Computed values

V2ZnN (space group P63/mmc), (10-10) surface, 7.4 Å film / PBEsol / electronic density of states near the Fermi level (within about 0.2 eV) 0.807 states/eV per atom
tetragonal BiCa2As (space group P4/mmm), (110) surface plane, 5.0 Å thin film / HSEsol (remark: doubtful) / electronic density of states near the Fermi level (within about 0.2 eV) 0.253 states/eV per atom